Simulation summary

compound & system & method & single-mode anharmonic fundamental ν$_{01}$ [cm^-1] & ν$_{anh}$(0→2) [cm^-1] & anharmonic fundamental wavenumber with deuterium substituted for hydrogen [cm^-1] & ν(H)/ν(D) (anharmonic) & relative frequency shift due to anharmonicity Δν$_{anh}$/ν$_{harm}$ [%] \\
\hline
alpha-quartz GeO$_{2}$ & H$_{\mathrm{i}}$-F$_{\mathrm{O}}$ complex, charge 0, C1 symmetry, local vibrational mode: the highest of 3, mainly a stretch of Ge-H & DFT (r2SCAN) & 2272 & 4473 & 1632 & 1.392 & -3.1 \\